Simulation summary

compound & symmetry & system & method & remark & result \\
\hline
LaV2Si2C & P4/mmm & - & PET-MAD-S 1.6 (machine-learned potential) & - & G_Hill 91.91 GPa; Hill Young's modulus EH 222.8 GPa; single-crystal elastic constant C11 284.8 GPa; single-crystal elastic constant C12 79.91 GPa; single-crystal elastic constant C13 49.46 GPa; single-crystal elastic constant C33 242.4 GPa \\
AgCd2GaTe4 & Pm & - & PET-MAD-S 1.6 (machine-learned potential) & - & average volume per atom 33.3 Å3/atom \\
In4GaSb4As & I-4m2 & - & DFT (PBEsol) & - & ΔEf -0.08 eV atom⁻¹ \\
V8Ru3Pd & P4/mmm & - & BLYP & - & magnetic moment per atom 0.01 Bohr magnetons per atom \\
TaWSn2S8 & P3m1 & on the lattice of TaWV2S8 & DFT-LDA & - & DOS within ~0.4 eV of EF 0.309 states/eV per atom \\
FK3O4 & I4/mmm & - & r2SCAN meta-GGA & - & ΔEf -1.35 eV atom⁻¹ \\
Rb4MoS4 & P-43m & - & HSEsol & - & largest atomic spin magnetic moment 1.518 Bohr magnetons \\
CGe2Si5 & P3m1 & at 3 GPa & LAK & - & DOS within ~0.2 eV of EF 0.052 states/eV per atom \\
C3H9ClGe & P21/m & at 4 GPa & rVV10 & - & electron effective mass 1.12 m_0 \\
C4CrHfNb2 & C2/m & no spin & DFT (PBEsol) & - & cell parameter a 10.27 Å; b-axis lattice constant 3.116 Å; unit-cell edge length c 5.395 Å; ρ 9.059 g/cm^3; mean nearest-neighbour (NN) spacing 2.161 Å \\
Sn8Pb & I4/mmm & - & HSE06 hybrid DFT & - & average volume per atom 27.7 Å3/atom \\
CaPb2Se4Sr & Imma & - & HSE06 hybrid DFT & - & ρ 6.104 g/cm^3; mean nearest-neighbour (NN) spacing 3.052 Å; cell parameter a 8.701 Å; b-axis lattice constant 8.715 Å; unit-cell edge length c 12.31 Å; average Se-site bond length (6 nearest neighbors) 3.079 Å \\
Ca3Ga2O6 & I4/mmm & -2% uniaxial strain along [100] & PET-OMat-S (machine-learned potential) & - & average volume per atom 12.7 Å3/atom \\
I5In4Na & R-3m & - & HSE06 hybrid DFT & - & electron effective mass 0.42 m_0 \\
AtLu3O4 & P4/mmm & - & PET-MAD-S 1.6 (machine-learned potential) & - & single-crystal elastic constant C44 18.98 GPa; Voigt-Reuss-Hill Poisson ratio ν_VRH 0.244; vL (polycrystal) 3.595 km s⁻¹; aggregate shear-wave velocity VS 2.090 km s⁻¹; Debye temperature from elastic constants 267.1 K \\
Fe2NbP2Zr & Pmn21 & +3% shear strain between [001] and [010] & r2SCAN meta-GGA & - & mean nearest-neighbour (NN) spacing 2.364 Å; d_min(Fe–first shell) 2.220 Å; largest Fe–ligand distance in the first coordination shell 2.509 Å \\
H6LiMnNa2 & P-3m1 & - & PBEsol+SOC & - & largest atomic spin magnetic moment 2.041 Bohr magnetons; maximum on-site orbital magnetic moment (absolute value) 0.038 Bohr magnetons \\
Lu3FeO6 & Cmc21 & on the lattice of La3FeO6 & r2SCAN meta-GGA & - & largest atomic spin magnetic moment 3.982 Bohr magnetons; median energy of optical transitions 8.003 eV \\
PtV2Se6 & C2/m & spins alternating (010) planes & HSE06+D3(BJ) & - & magnetic moment per atom 0.00 Bohr magnetons per atom \\
Lu5Ni2Ru4Y & I4/mmm & at 4.5 GPa & DFT (PBEsol) & - & average volume per atom 17.2 Å3/atom \\
L12 Pd3Ti & Pm-3m & - & HISS & - & calculated bandgap energy 0.00 eV \\
BiCl6Li2Tl & R-3 & - & DFT (PBEsol) & - & direction-averaged hole mass mh (harmonic mean) 0.796 m_0 \\
Bi4Si3 & P-43m & at 2 GPa & SCAN & - & average volume per atom 29.8 Å3/atom \\
NbPd2 & Immm & +3% uniaxial strain along [100] & CHGNet 0.3.0 (machine-learned potential) & - & E_strain 2.050 meV/atom; uniaxial stress σ (positive in tension) 0.884 GPa \\
AgZn2GaS4 & Ama2 & - & r2SCAN-L & - & electron effective mass 0.17 m_0 \\
Cd3GeS3Te & Amm2 & -4.5% biaxial strain in the (001) plane & DD-r2SCANH & - & calculated bandgap energy 1.61 eV \\
Al2Bi2S3Te3 & Pm & - & HSE06+D3 & - & mean first-shell distance at the Al site 2.592 Å \\
Co5IrNi & Cmcm & - & MACE-MPA-0 (machine-learned potential) & - & G_Hill 111.6 GPa; Hill Young's modulus EH 286.2 GPa; maximum zone-centre vibrational frequency of the computational cell 221.8 cm^-1; ΔE relative to the I4mm configuration -31.82 meV/atom; Voigt-Reuss-Hill Poisson ratio ν_VRH 0.283; vL (polycrystal) 5.727 km s⁻¹ \\
NbTaZr & P3m1 & -3.6% biaxial strain in the (0001) plane & TPSS & - & average volume per atom 18.7 Å3/atom \\
MoS4Sn & - & 2D slab & DFT-LDA & doubtful: the gap is so narrow that the bands may be crossed or inverted & calculated bandgap energy 0.06 eV \\
CuGeNi6 & P-6m2 & - & r2SCAN meta-GGA & doubtful: it includes the strain energy of another functional's geometry & ΔEf -0.08 eV atom⁻¹ \\
PuAl3 & Pm-3m & - & HSE03 & doubtful: the result may have an error that comes from the set-up or the analysis & largest atomic spin magnetic moment 5.051 Bohr magnetons \\